Calculated properties

Formula	Case	Theory	Remark	Result
HCHO on O-precovered Ru(0001) (quarter monolayer, hcp hollows, 2×2 periodicity)	0.99 intact molecules per nm²	vdW-DF2	not checked against measurements	ΔE_ads (negative means binding) -0.55 eV
amorphous In-Ga-Zn oxide (In:Ga:Zn = 1:1:4)	O atom (neighbours Ga at 1.83 Å (which has 4 O), Zn at 1.98 Å (4 O), In at 2.14 Å (5 O)), defect-free, quenched sample 3, 1 eV broadening, energy scale calibrated to ZnO's measured peak	LAK with a full core hole on r2SCAN geometries	such values missed their lab check; a learned potential made the glass	O K-edge absorption onset at a cross section of 0.25 Mb 531.87 eV; intensity-weighted mean energy of the O K-edge absorption (528–548 eV) 538.37 eV; location of the 1st of 5 maxima in the O K-edge absorption cross-section 533.4 eV; hν at the 2nd of 5 O K-edge absorption maxima 535.2 eV; hν at O K-edge XAS peak 3 of 5 537.7 eV; photon energy of the 4th of 5 absorption maxima at the oxygen K edge 540.6 eV
atomic H adsorbed on Al/Ni-terminated NiAl(110) precovered with 12.8 Al per nm²	in-plane cell area 0.94 nm²	rev-vdW-DF2	-	nearest surface Al distance from adsorbate H 1.74 Å
H₃PO₄-assisted hydrolysis of the Si–O bond in Si(OSiH₃)(CH₃)₂-OSiH₃ (a low-k organosilicate cluster model) in aqueous solution	microsolvated by 3 additional H2O, c(etchant) = 1 mol/L, direct path without an adduct	ωB97M-V/C-PCM//B3LYP-D4	this method missed its lab check	free energy of the pre-reaction complex with respect to the isolated reactants at 25 °C 30.0 kJ/mol; activation free energy with respect to the isolated reactants at 25 °C (Si–O scission with new Si–O bond formation and 4 H transfers) 112.9 kJ/mol; Gibbs free energy of the product complex relative to the separated reactants at 25 °C 42.4 kJ/mol
gas-phase reaction SiMe2(OMe)2 → SiMe2(OMe) + OMe	-	r2SCAN-D4//PBE0-D3(BJ)	not checked against measurements	bond dissociation energy at 298 K (as an enthalpy) 469.4 kJ/mol
gas-phase reaction Mo(CO)5 + Si(OH)(OSiH3)3 → MoH(OSi(OSiH3)3)(CO)5	second reactant: a molecular model of a lone silanol; surface modeled: silica	PBE0-D3(BJ)//ωB97X-D3(BJ)	not checked against measurements	enthalpy barrier at 298 K with respect to the free reactants on the singlet potential energy surface 70.1 kJ/mol
[Ti(C₃H₄O₃)(OH)₂(H₂O)₂](aq)	distorted octahedral, singlet, ligand bound by 1 alcohol O and 1 carboxyl O; ligand, in any protonation state: L-lactate	B3LYP-D4/C-PCM with no outer waters	-	O–H bond length for the most positively charged H 0.972 Å; zero-point energy correction 387.9 kJ/mol; titanium coordination number (CN) 6
monoclinic ZrO₂	point defect Cu_{Zr}, charge -2, spin 1/2, about C1 symmetry, nucleus: Cu with 4 O at 1.91 to 2.10 Å, part of the defect and with the most spin	hybrid DFT (HSE06)	transition-metal guests' couplings missed their lab check; much of the isotropic part may be the PAW potential's error; the orbital term is left out, and may be large	isotropic ⁶³Cu HFCC -311 MHz